DFT results

crystal; space group; system; method; remark; energy of substitution [eV]
Sn3Ge4Si3; Imm2; Ga substituting for Sn (site 2 of 3), 1 in 9; PET-OMat-S (machine-learned potential); -; -0.13
monoclinic Ca3Ag2Ge4; C2/m, no. 12; Ga substitutional on Ge (3-fold site), on 1 of 12 sublattice sites; PBEsol; -; 0.01
2H-WS2; P63/mmc; Ru substituting for W, 1 in 8; r²SCAN+D3(BJ); -; 3.06
tetragonal LaNiGe3; I4mm, no. 107; Sb substitutional on Ge (5-fold site), on 1 of 15 sublattice sites; MACE-MPA-0 (machine-learned potential); -; 0.34
Ti4O5; I4/m; Cd substituting for Ti, 1 in 16; LDA; doubtful: it includes the strain energy of another functional's geometry; 5.43
α-cristobalite germanium oxide; P4_12_12, no. 92; Ag substitutional on Ge, on 1 of 8 sublattice sites; r²SCAN+rVV10; -; 8.27
orthorhombic manganese(II) selenide; Pmm2, no. 25; Ag substitutional on Mn (7-fold site), on 1 of 12 sublattice sites; PBEsol; -; 0.51
211 MAX phase vanadium aluminum carbide; -; Cl substitutional on C, on 1 of 8 sublattice sites; SevenNet-l3i5 (machine-learned potential); -; 2.38
rhombohedral Pd2AgSn4; R-3m, no. 166; Sb substitutional on Sn (10-fold site), on 1 of 16 sublattice sites; MACE-MPA-0 (machine-learned potential); -; 0.15
tetragonal BaLaCuO4; I4mm, no. 107; Cd substitutional on Cu, on 1 of 5 sublattice sites; r²SCAN+SOC; -; 0.00
tetragonal MgTiIrPt; I-4m2, no. 119; Ni substitutional on Pt, on 1 of 8 sublattice sites; PBEsol; -; 1.20
zinc-blende indium(III) antimonide; -; Ge substitutional on In, on 1 of 16 sublattice sites; r2SCAN; doubtful; 1.13
tetragonal LaCu4P3; P4/mmm, no. 123; C substitutional on P (4-fold site), on 1 of 12 sublattice sites; r²SCAN+D4; -; 3.29
rhombohedral V3Co2Ga2; R-3m, no. 166; Mo substitutional on vanadium (next to 4 Co, 6 Ga and 4 V), on 1 of 12 sublattice sites; BEEF-vdW; doubtful: it includes the strain energy of another functional's geometry; 0.41
hexagonal Zr2InN; P6_3/mmc, no. 194; S substitutional on N, on 1 of 8 sublattice sites; LDA; doubtful: it includes the strain energy of another functional's geometry; 1.80
trigonal ordered Ga0.875Al0.125Te0.375Se0.625; P3m1, no. 156; Br substitutional on Se (site 2 of 5), on 1 of 15 sublattice sites; LDA; doubtful: it includes the strain energy of another functional's geometry; 0.98